First-principles data

Ta2W3S5Se5 in Cm, P substituting for Se (site 1 of 5), 1 in 15 by rVV10 -> density of states within about 0.4 eV of the Fermi energy 0.359 states/eV per atom